Computed values

D019 MoCo$_3$ / r2SCAN+rVV10 / density of states within about 0.2 eV of the Fermi level 0.671 states/eV per atom / spin polarisation near the Fermi level 25.91 % / largest spin moment on one atom 0.824 μB
ordered In$_{0.5}$Al$_{0.5}$P$_{0.5}$Sb$_{0.5}$ (P3m1) / r2SCAN0 / calculated widest gap near the Fermi level 1.833 eV / calculated gap between filled and empty levels 1.833 eV
BaSr2MgGe2O8 (P-3m1), P substituting for O (2-fold site), 1 in 16 / r2SCAN+rVV10 / net spin moment of the cell 1 μB / largest spin moment on one atom 0.305 μB
HfTa$_2$Nb$_2$C$_5$ (Cm), B-for-C substitution (B$_\text{C}$) (next to 3 Nb and 3 Ta), substitution level 1/15 / PBE / substitution energy 0.03 eV